An O atom (bonded to 1 Ga and 3 Zn; 2.72 Å from the defect) at interstitial H (charge -1; as a hydroxyl; nearest metals Ga at 2.5 Å, Ga at 2.6 Å, Zn at 2.6 Å, Ga at 2.8 Å and Zn at 2.9 Å) in amorphous InGaZnO4 quenched at 270 K/ps was studied in DFT-r2SCAN (remark: such values missed their lab check; a learned potential made the glass; it may ionize in a larger cell; metals trap two of the electrons, and in HSE06 such forms are almost never as stable as charge +1), where its electric quadrupole coupling constant C_Q of the O-17 nucleus equals 2.56 MHz and its electric-field-gradient (EFG) asymmetry η equals 0.78.
The reaction Si-H* + SiMe3(NMe2) → Si-NMe2* + SiHMe3 (SiMe3(NMe2) = (dimethylamino)trimethylsilane) on (101) surface of α-cristobalite SiO2 with 4.9 Si–H bonds per nm² (in-plane cell area 1.63 nm²) was studied in rev-vdW-DF2//r²SCAN+rVV10 (remark: not checked against measurements), where its energy change of reaction from isolated reactants to adsorbed products equals -0.56 eV, its reaction energy between isolated reactants and isolated products equals -0.26 eV and its byproduct desorption energy, E_des equals 0.30 eV.